Computed values

| formula | case | method | remark | ¹⁷O NMR quadrupolar coupling parameter C_Q [MHz] | η (EFG) |
|---|---|---|---|---|---|
| low-density amorphous InGaZnO<sub>4</sub> (5.53 g/cm³) | O atom (bonded to 1 Ga and 3 Zn; 2.66 Å from the defect) at interstitial H (charge -1; as H on metal; nearest metals Ga at 1.7 Å, Ga at 2.0 Å, Zn at 2.9 Å, Ga at 2.9 Å and Ga at 3.4 Å) | DFT-r2SCAN | such values missed their lab check; a learned potential made the glass; usually not the lowest form at this charge; includes a lasting rearrangement of the glass | -1.70 | 0.83 |